First-principles data

In$_{3}$N$_{2}$Sb (space group Imm2)
functional: r²SCAN
volume: 20.5 Å³ per atom